Crystal	Space group	Case	Theory	Density of electronic states g(E) within roughly 0.4 eV on either side of the Fermi level [states/eV per atom]	Degree of spin polarisation around E$_F$ [%]	Total spin magnetic moment of the cell [μB]	Largest on-site spin moment [μB]
MoMnInC	P-3m1	Fe substituting for Mn, 1 in 8	GGA-PBEsol	0.567	-32.33	16.09	2.077